Computed values

compound & symmetry & method & result \\
\hline
MnGeN$_{2}$ & Pna2$_{1}$ & r²SCAN shifted to the HSE06 gap & direct optical absorption onset E$_{onset}$ at 1 μm⁻¹ 3.39 eV; calculated absorption edge offset above E$_{g}$ 0.58 eV; direct optical absorption onset E$_{onset}$ at 10 μm⁻¹ 4.17 eV; absorption coefficient at 589 nm from direct transitions 0.00 per μm; maximum theoretical PV efficiency for a 0.5-micrometer-thick absorber (direct absorption only) 1.6 % \\
SrSc$_{2}$Pt$_{2}$ & I4/mmm & r²SCAN & real relative permittivity (n² − k²) at 633 nm -3.4; imaginary relative permittivity (2nk) at 633 nm 16 \\
Ca$_{2}$OsIO$_{6}$ & C2/m & r²SCAN & zz component of the Ca electric-field-gradient tensor in its principal axis system -3.11 ×10²¹ V/m²; η$_{Q}$(Ca) 0.38; absolute value of the nuclear quadrupole coupling constant of calcium 3.07 MHz; highest nuclear quadrupole resonance frequency of calcium 0.649 MHz; zz component of the I electric-field-gradient tensor in its principal axis system 165 ×10²¹ V/m²; η$_{Q}$(I) 0.10 \\
Li$_{4}$Rh$_{2}$TlIn & P$\bar{4}$m2 & r²SCAN & mean atomic volume 15.6 Å3/atom \\
IrAl3 & P63/mmc & r²SCAN & average interband contribution to Im(ε) in the 800–2500 nm range 7.2 \\
Cs$_{2}$PaPu$_{2}$Se$_{6}$ & C2/m & r²SCAN+rVV10 & density of states effective mass for electrons 11 m₀; effective density of states in the conduction band at 300 K 9.1e+20 cm^-3; separation between the lowest conduction band and the next one of the same spin 0.00 eV; valence band DOS mass 14 m₀; valence band effective density of states N$_{v}$ at 300 K 1.3e+21 cm^-3; energy separation to the next valence band of the same spin 0.66 eV \\
PbLa2Br2 & P-3m1 & r²SCAN+rVV10 & conduction-band effective mass 0.39 m₀ \\
La3SiN4F & Pnma & r²SCAN & conduction-band effective mass 1.60 m₀ \\